First-principles data

monoclinic ZrO2, Hf_Zr–F_O center, charge 0, spin 1/2, on the O site with 3 Zr at a mean 2.09 Å, about C1 symmetry, nucleus: Zr with 7 O at 2.04 to 2.28 Å, 3.37 Å from the atom with the most spin by DD-PBE0 on HSE06 geometries (remark: hardly checked against measurements for such a metal; much of the isotropic part may be the PAW potential's error; the isotropic part is numerically unsure by about 3 MHz; the orbital term is left out, and may be large; the isotropic part lacks core polarization) => ⁹¹Zr Fermi contact term A_iso 10.9 MHz
ordered Hf0.5Zr0.5O2 (No. 7), W_Hf–Sc_Hf center, polar orthorhombic phase, Hf and Zr in alternate (001) planes, charge 0, spin 1/2, about C1 symmetry, nucleus: Zr with 7 O at 2.03 to 2.25 Å, 3.47 Å from the atom with the most spin by PBEsol on HSE06 geometries (remark: hardly checked against measurements for such a metal; the isotropic part is numerically unsure by about 3 MHz; the isotropic part lacks core polarization) => ⁹¹Zr Fermi contact term A_iso -13.3 MHz